Formula & Symmetry & System & Theory & Remark & Density of states within about 0.2 eV of the Fermi energy [states/eV per atom] \\
\hline
ZrTaSi & P4/nmm, #129 & - & HSE06 hybrid DFT & doubtful & 0.302 \\
Sr2Ir2CuSi3 & Amm2 & (010) surface, 6.3 Å film & DFT (PBEsol) & - & 0.596 \\